Si (Fd-3m, No. 227), Al_Si at the 90° Shockley partial, Burgers vector 1/6⟨112⟩, line along ⟨110⟩, glide plane (111), core structure: glide set, with the double-period reconstruction, one defect per 15.4 Å of line by DFT (r2SCAN) -> nearest-neighbour distance of Al in the bulk, charge state -1 2.41 Å, Löwdin partial charge of Al in the bulk for the -1 charge state 0.04 e
interstitial aluminum impurity in amorphous hydrogenated silicon-rich nitride (SiN:H, 13% H), q = +3, average of the lowest-energy sites of the cells by DFT (r2SCAN) (remark: this method missed its lab check; the glass is a bond-switching model) -> nearest-neighbor distance of Al 1.65 Å
Mo (Im-3m, No. 229), Mo-site Al impurity at the screw dislocation (b = 1/2⟨111⟩), Burgers vector b = 1/2⟨111⟩, ξ = ⟨111⟩, linear defect density of 1 per 8.1 Å by DFT-PBEsol -> nearest-neighbor distance of Al at the dislocation core 2.64 Å, Loewdin partial charge of the aluminum atom at the dislocation core -0.63 e, lowest-energy site to core center distance 1.6 Å, excess Voronoi cell volume at its preferred segregation site in the solute-free core 3.3 %